First-principles data

single N-for-O substitution in an amorphous InGaZnO$_4$ model obtained by cooling at 270 K ps⁻¹, at an O site originally bonded to Ga at 1.84 Å, Zn at 2.05 Å, In at 2.14 Å, Zn at 2.18 Å by DD-PBE0 (remark: a learned potential made the glass; not checked against measurements, and a related check on crystals missed; a single hole may be bound too weakly; one site in one model) -> effective correlation energy U_eff 0.25 eV
Si_C near the 4H-SiC(11$\bar{2}$0)/SiO$_2$ interface, 2.0 Å into the 4H-SiC from interface 2, at a site bonded to 4 Si by r²SCAN (remark: one site in one model; includes a wider rearrangement of the stack; not converged with the cell's size; its depth differs with its charge; the same calculation in HSE06 missed its lab check) -> spacing of the (q/q−1) and (q+1/q) charge transition levels, U_eff = ε(q/q−1) − ε(q+1/q), at q = +1 -0.78 eV